Calculated properties

Within hybrid DFT (HSE06), CrCaTeO₆ [No. 163] is found to have a calculated minimum direct energy gap of 2.84 eV and a calculated electronic band gap E_g with SOC included of 2.78 eV.
Within DFT (r2SCAN), pyrochlore Pt₂Lu₂O₇ is found to have a shear modulus G of 110 GPa and a Young's modulus of elasticity of 282 GPa.
Within r2SCAN+rVV10, ordered Cd₀.₈Zn₀.₂Se [No. 160] is found to have an E_form of -0.73 eV per atom.
Within the study of adsorption in HSE06+D4 (starting from r2SCAN+rVV10's structures), the (010) surface of HgCd3Te2Se2 [Pmn21] is found to have an O adsorption energy (HSE06+D4) of 2.45 eV, a S adsorption energy (HSE06+D4) of 0.67 eV and an E_ads(O) − E_ads(S) (HSE06+D4) of 1.78 eV.
ScIn₇Ge₇O₂₈C [No. 1] was studied in DFT (r2SCAN), where its net magnetization equals 0.00 Bohr magnetons per atom.
BiNaTe₂ [No. 166] was studied in r2SCANh, where its E_form equals -0.66 eV per atom.
AlPt₄Mn₃ [No. 123] was studied in DFT (r2SCAN), where its compression modulus equals 186 GPa.
Within hybrid DFT (HSE06), Al₄Mg₃As₆S₈Cl₂ [No. 164] is found to have a calculated band-gap energy of 2.18 eV.
InGa3N4 [I-42m] was studied in r2SCAN+rVV10, where its average volume per atom equals 12.2 Å³/atom.
TaY₃O₇ [No. 63] was studied in hybrid DFT (HSE06), where its calculated band-gap energy equals 5.16 eV.
a (230)-oriented AlGd surface [No. 57] was studied in DFT (r2SCAN), where its surface formation energy equals 1.26 J/m².
Ti₃In₂Cl₈ [No. 160] was studied in r2SCAN+rVV10, where its average volume per atom equals 24.6 Å³/atom.